First-principles data

PBEsol run on Cl2H4MnO2 in C2/m, +1.5% [001] uniaxial strain (remark: not the ground state; doubtful) finished: hole mass (harmonic mean over directions) = 1.822 m_e
PBEsol run on Co5Fe2 in C2/m finished: net moment = 1.84 μB/atom
optPBE-vdW run on CaFe7O12 in Im-3 (remark: not the ground state) finished: density of states within about 0.4 eV of the Fermi level = 0.790 states/eV per atom, spin polarisation near the Fermi level = -84.23 %, largest spin moment on one atom = 2.641 μB
rVV10 run on Br14C20N4 in P-1, under 3 GPa pressure (remark: doubtful) finished: hole mass (harmonic mean over directions) = 1.794 m_e